Formula; Case; Theory; Remark; Result
6-atom indium cluster adsorbed on the α-cristobalite SiO₂(101) surface bearing 2.4 trimethylsiloxy and 2.4 OH groups per nm²; before reaction with the surface; PBEsol; "the same calculation in r2SCAN+rVV10 missed its lab check; may include a change of the surface itself"; energy change on going from the flat-lying to the heaped or upright form -0.43 eV
m-hafnia; zirconium on the hafnium site neighboring a nitrogen interstitial defect, charge 0, spin 1/2, about C1 symmetry, nucleus: O with 1 N at 1.38 Å, 2 Hf at 2.16 to 2.22 Å and 1 Zr at 2.32 Å, 1.38 Å from the atom with the most spin; r2SCAN on HSE06 geometries; this charge is never the stable one; "¹⁷O nuclear quadrupole coupling e²Qq/h -9.69 MHz; site spin magnetisation (Voronoi-cell integration) 0.195 electrons"